Computed values

Bi3SbSeTe5 (space group R3m), S-for-Se substitution (S_Se), substitution level 1/4 | PBEsol+D3(BJ) (remark: doubtful: it includes the strain energy of another functional's geometry) | substitution energy: -0.08 eV
cubic BaF2 (space group Fm-3m), Cs substituting for Ba, 1 in 8 | DFT (PBEsol) | substitution energy: 6.80 eV